First-principles data

PET-OMat-S (machine-learned potential) predicts that ordered YCdAl0.75Ga0.25 (#44) (remark: doubtful: the cell and its end members may not have kept one structure) has a mixing energy relative to YCdAl and YCdGa in the P63/mmc structure of -0.555 meV atom⁻¹.